DFT results

## TaN (P63/mmc)
DFT-PBEsol results
near-Fermi-level density of states (DOS, window half-width ≈ 0.4 eV): 0.269 states/eV per atom
maximum phonon frequency at Γ (simulation cell): 602.0 cm^-1